Compound, Space group, experimental value, Functional, Remark, Result
CuNi4O5, I4/m, -, r²SCAN+U, -, maximum local magnetic moment 1.71 Bohr magnetons; volume magnetization μ0M 1.13 T
Y2Ni17, P63/mmc, saturation moment per atom 0.242 μB (magnetic measurement), r2SCAN, -, maximum local magnetic moment 0.66 Bohr magnetons; volume magnetization μ0M 0.45 T; magnitude of the spin polarization at the Fermi level 67 %; E(lowest non-FM order) − E(FM) 23 meV per magnetic atom
LaCu3Mn4O12, P1, -, r2SCAN, -, maximum local magnetic moment 2.54 Bohr magnetons; volume magnetization μ0M 0.54 T; E(lowest non-FM order) − E(FM) 7 meV per magnetic atom
BaCo3O6, P63/m, -, r2SCAN, the magnetic order is undecided, maximum local magnetic moment 0.42 Bohr magnetons; volume magnetization μ0M 0.00 T; E(lowest non-FM order) − E(FM) 0.0 meV per magnetic atom
Ti5Co8Be3, Pm-3m, -, r2SCAN, -, maximum local magnetic moment 0.61 Bohr magnetons; volume magnetization μ0M 0.13 T; magnitude of the spin polarization at the Fermi level 92 %
Co3PdH, Pm-3m, -, r2SCAN, -, maximum local magnetic moment 1.79 Bohr magnetons; volume magnetization μ0M 1.32 T; magnitude of the spin polarization at the Fermi level 59 %; E(lowest non-FM order) − E(FM) 122 meV per magnetic atom
RbGd(CO3)2, C2/c, -, r²SCAN+rVV10, the magnetic order is undecided, maximum local magnetic moment 6.87 Bohr magnetons; volume magnetization μ0M 0.00 T; E(lowest non-FM order) − E(FM) 0.0 meV per magnetic atom
iron(III) antimonate, P21212, -, r²SCAN+U, -, maximum local magnetic moment 3.94 Bohr magnetons; volume magnetization μ0M 0.00 T; E(lowest non-FM order) − E(FM) -120 meV per magnetic atom
CoFeF6, P-1, -, r²SCAN+U, -, maximum local magnetic moment 4.08 Bohr magnetons; volume magnetization μ0M 0.03 T; E(lowest non-FM order) − E(FM) -119 meV per magnetic atom
Fe3Al2Ge3, P-1, -, r2SCAN, -, maximum local magnetic moment 1.57 Bohr magnetons; volume magnetization μ0M 0.00 T; E(lowest non-FM order) − E(FM) -67 meV per magnetic atom
Eu3Cu2Zn2P4, P-3m1, -, r2SCAN, -, maximum local magnetic moment 6.80 Bohr magnetons; volume magnetization μ0M 1.14 T; magnitude of the spin polarization at the Fermi level 100 %; E(lowest non-FM order) − E(FM) 2 meV per magnetic atom
PbEu2I6, R-3m, -, r²SCAN+rVV10, the magnetic order is undecided, maximum local magnetic moment 6.93 Bohr magnetons; volume magnetization μ0M 0.42 T; E(lowest non-FM order) − E(FM) 0.0 meV per magnetic atom